[r2SCAN+rVV10] orthorhombic BiNi2S [Pmma]: interband part of Im ε(ω) at a photon energy of 0.5 eV = 38, interband part of Im ε(ω) at a photon energy of 0.75 eV = 25, interband part of Im ε(ω) at a photon energy of 1 eV = 16, interband part of Im ε(ω) at a photon energy of 1.25 eV = 17, interband part of Im ε(ω) at a photon energy of 1.5 eV = 16, interband part of Im ε(ω) at a photon energy of 2 eV = 14
[DFT-r2SCAN] rhombohedral Al2Au4CuMg [R-3m]: interband part of Im ε(ω) at a photon energy of 3 eV = 8.5, interband part of Im ε(ω) at a photon energy of 5 eV = 3.5
[DFT-r2SCAN] Ti6PdGe [Pm-3]: interband part of Im ε(ω) at a photon energy of 3 eV = 12, interband part of Im ε(ω) at a photon energy of 5 eV = 8.9
[DFT-r2SCAN] hexagonal Au2GaMg [P63/mmc]: interband part of Im ε(ω) at a photon energy of 0.5 eV = 37, interband part of Im ε(ω) at a photon energy of 0.75 eV = 22, interband part of Im ε(ω) at a photon energy of 1 eV = 10, interband part of Im ε(ω) at a photon energy of 1.25 eV = 19, interband part of Im ε(ω) at a photon energy of 1.5 eV = 22, interband part of Im ε(ω) at a photon energy of 2 eV = 21
[DFT-r2SCAN] ZrVRu2 [Fm-3m]: interband part of Im ε(ω) at a photon energy of 0.5 eV = 53, interband part of Im ε(ω) at a photon energy of 0.75 eV = 46, interband part of Im ε(ω) at a photon energy of 1 eV = 37, interband part of Im ε(ω) at a photon energy of 1.25 eV = 34, interband part of Im ε(ω) at a photon energy of 1.5 eV = 32, interband part of Im ε(ω) at a photon energy of 2 eV = 36
[DFT-r2SCAN] cubic AuPdSnY [F-43m]: interband part of Im ε(ω) at a photon energy of 0.5 eV = 34, interband part of Im ε(ω) at a photon energy of 0.75 eV = 44, interband part of Im ε(ω) at a photon energy of 1 eV = 32, interband part of Im ε(ω) at a photon energy of 1.25 eV = 36, interband part of Im ε(ω) at a photon energy of 1.5 eV = 36, interband part of Im ε(ω) at a photon energy of 2 eV = 8.1
[DFT-r2SCAN] Sc2MgAg6 [C2/m]: interband part of Im ε(ω) at a photon energy of 0.5 eV = 62, interband part of Im ε(ω) at a photon energy of 0.75 eV = 34, interband part of Im ε(ω) at a photon energy of 1 eV = 25, interband part of Im ε(ω) at a photon energy of 1.25 eV = 19, interband part of Im ε(ω) at a photon energy of 1.5 eV = 15, interband part of Im ε(ω) at a photon energy of 2 eV = 15
[DFT-r2SCAN] Eu2Pt3Si5 [Ibam]: interband part of Im ε(ω) at a photon energy of 3 eV = 12, interband part of Im ε(ω) at a photon energy of 5 eV = 9.0
[DFT-r2SCAN] Au2PdGa [Fmmm]: interband part of Im ε(ω) at a photon energy of 0.5 eV = 55, interband part of Im ε(ω) at a photon energy of 0.75 eV = 38, interband part of Im ε(ω) at a photon energy of 1 eV = 37, interband part of Im ε(ω) at a photon energy of 1.25 eV = 31, interband part of Im ε(ω) at a photon energy of 1.5 eV = 31, interband part of Im ε(ω) at a photon energy of 2 eV = 16
[DFT-r2SCAN] orthorhombic CaPd6Sc5 [Cmmm]: interband part of Im ε(ω) at a photon energy of 3 eV = 4.4, interband part of Im ε(ω) at a photon energy of 5 eV = 12
[DFT-r2SCAN] hexagonal CaLiPb [P-6m2]: interband part of Im ε(ω) at a photon energy of 3 eV = 7.3, interband part of Im ε(ω) at a photon energy of 5 eV = 4.8
[DFT-r2SCAN] orthorhombic AsCu8Ge2 [Immm]: interband part of Im ε(ω) at a photon energy of 0.5 eV = 71, interband part of Im ε(ω) at a photon energy of 0.75 eV = 46, interband part of Im ε(ω) at a photon energy of 1 eV = 24, interband part of Im ε(ω) at a photon energy of 1.25 eV = 16, interband part of Im ε(ω) at a photon energy of 1.5 eV = 11, interband part of Im ε(ω) at a photon energy of 2 eV = 8.9